Calculated properties

orthorhombic Pb5Rh4 (Fmmm) was studied in r2SCAN meta-GGA, where its free-carrier plasma energy without interband screening equals 2.95 eV, its minimum principal-axis bare plasma energy ħω_p,min equals 2.40 eV, its energy of the lowest-lying plasmon equals 13.08 eV, its localized surface plasmon resonance quality factor −ε1/ε2 at 633 nm equals 0.21, its solar energy absorption of an opaque layer equals 39 % and its luminous transmittance of a 10 nm thick film equals 23 %.
tetragonal Ga3Zn4MgY2 (P-4m2) was studied in r2SCAN meta-GGA, where its free-carrier plasma energy without interband screening equals 4.72 eV, its minimum principal-axis bare plasma energy ħω_p,min equals 4.07 eV, its energy of the lowest-lying plasmon equals 13.57 eV, its solar energy absorption of an opaque layer equals 41 %, its luminous transmittance of a 10 nm thick film equals 22 % and its hyperbolic window width equals 0.00 eV.
Cr3Mn (Immm) was studied in r2SCAN meta-GGA, where its free-carrier plasma energy without interband screening equals 3.27 eV, its minimum principal-axis bare plasma energy ħω_p,min equals 2.61 eV, its energy of the lowest-lying plasmon equals 15.46 eV, its solar energy absorption of an opaque layer equals 51 %, its luminous transmittance of a 10 nm thick film equals 32 % and its hyperbolic window width equals 0.00 eV.
Within r2SCAN meta-GGA, Nb4C2SbP (P-6m2) is found to have a free-carrier plasma energy without interband screening of 4.53 eV, a minimum principal-axis bare plasma energy ħω_p,min of 4.43 eV, an energy of the lowest-lying plasmon of 20.82 eV, a solar energy absorption of an opaque layer of 41 %, a luminous transmittance of a 10 nm thick film of 20 % and a hyperbolic window width of 0.00 eV.